- La2AuAgAl6 [P4mm]: DFT (PBE) (remark: doubtful: it includes the strain energy of another functional's geometry) enthalpy of formation -0.6 eV atom⁻¹
- K2TeCl3I3 [R3m]: DFT (PBEsol) enthalpy of formation -1.1 eV atom⁻¹
- ordered Cs0.5Na0.5Cd4P3 [Pmmm]: MACE-MPA-0 (machine-learned potential) enthalpy of formation -0.1 eV atom⁻¹
- HfWO5 [Pmm2]: DFT (PBE) enthalpy of formation -2.6 eV atom⁻¹
- Zr4CoCu [I422]: rev-vdW-DF2 (remark: doubtful: it includes the strain energy of another functional's geometry) enthalpy of formation -0.2 eV atom⁻¹
- β-Sb2Te3 [C2/m]: MACE-MPA-0 (machine-learned potential) (remark: doubtful: it includes the strain energy of another functional's geometry) enthalpy of formation -0.1 eV atom⁻¹ [expt.: Sb2Te3 (rhombohedral, R-3m): formation enthalpy = -56.5 kJ/mol, or -0.117 eV/atom (298 K)]
- AlPb2NbO6 [Amm2], Amm2 order with 67% unlike pairs: rev-vdW-DF2 (remark: doubtful: it includes the strain energy of another functional's geometry) enthalpy of formation -2.3 eV atom⁻¹
- HfCoGa5 [P4/mmm]: MACE-MPA-0 (machine-learned potential) enthalpy of formation -0.4 eV atom⁻¹
- ZrTaSi [Pnma]: MACE-MPA-0 (machine-learned potential) enthalpy of formation -0.7 eV atom⁻¹
- Ta2Se5 [Pbam]: DFT-LDA enthalpy of formation -0.3 eV atom⁻¹
- NiSi2 [Fm-3m]: DFT (PBE) enthalpy of formation -0.3 eV atom⁻¹ [expt.: formation enthalpy = -86.5 kJ/mol (298 K)]
- ordered WSe0.5Te1.5 [P3m1]: PBE+D3(BJ) enthalpy of formation -0.2 eV atom⁻¹
- BiTiO3 [R3m]: DFT (PBEsol) enthalpy of formation -2.1 eV atom⁻¹
- MgAu4S6 [R-3m]: DFT (PBE) enthalpy of formation -0.2 eV atom⁻¹
- Mg4SnGeSi2N8 [P1]: DFT (PBE) (remark: doubtful: it includes the strain energy of another functional's geometry) enthalpy of formation -0.8 eV atom⁻¹
- LiAlI4 [P-4m2]: r²SCAN+rVV10 enthalpy of formation -0.9 eV atom⁻¹
- PbFe2ZrO6 [R3]: DFT-LDA (remark: doubtful: it includes the strain energy of another functional's geometry) enthalpy of formation -2.1 eV atom⁻¹
- SnTiSe4 [P-3m1]: PBE+D3(BJ) enthalpy of formation -0.7 eV atom⁻¹
- Ta2CrC3 [Immm]: MACE-MPA-0 (machine-learned potential) enthalpy of formation -0.4 eV atom⁻¹
- Ni3BP [Cmcm]: DFT (PBE) enthalpy of formation -0.2 eV atom⁻¹
- YAlO3 [R-3c]: r2SCAN meta-GGA (remark: doubtful: it includes the strain energy of another functional's geometry) enthalpy of formation -3.6 eV atom⁻¹ [expt.: YAlO3 (perovskite, Pnma): formation enthalpy = -1813.4 kJ/mol, or -3.7589 eV/atom (298 K)]
- FeCoB2 [Cc]: r2SCAN meta-GGA (remark: doubtful: it includes the strain energy of another functional's geometry) enthalpy of formation -0.2 eV atom⁻¹
- CuNa2SbI6 [P4/m]: DFT (PBEsol) enthalpy of formation -0.7 eV atom⁻¹
- LiBiO3 [R-3c]: DFT (PBEsol) enthalpy of formation -1.1 eV atom⁻¹
- CaHg5 [F-43m]: r2SCAN meta-GGA (remark: doubtful: it includes the strain energy of another functional's geometry) enthalpy of formation -0.2 eV atom⁻¹
- B2Al2N3P [Pmm2]: MS2 enthalpy of formation -0.7 eV atom⁻¹
- Sr2TiIrO6 [P4/mbm]: r2SCAN meta-GGA (remark: doubtful: it includes the strain energy of another functional's geometry) enthalpy of formation -2.7 eV atom⁻¹
- ScIn2AlO6 [R3]: MS2 (remark: doubtful: it includes the strain energy of another functional's geometry) enthalpy of formation -2.6 eV atom⁻¹
- W7Re [C2/m]: DFT (PBEsol) enthalpy of formation 0.0 eV atom⁻¹
- Cs2Sn2Cl3I3 [Pmmm]: PBE+D3(BJ) (remark: doubtful: it includes the strain energy of another functional's geometry) enthalpy of formation -1.4 eV atom⁻¹
- Mn2Fe2V2O9 [P-3c1]: PBE+U enthalpy of formation -2.1 eV atom⁻¹
- ordered AlP0.25As0.25Sb0.5 [Pm]: DFT (PBE) enthalpy of formation -0.3 eV atom⁻¹